{"compound": "IrTa", "system": "slab cut parallel to the (101) plane, approx. thickness: 11 Å, orientation: {210} (parent cubic basis), substitution: Rh for outermost Ir", "method": "HSE", "work function [eV]": 4.44}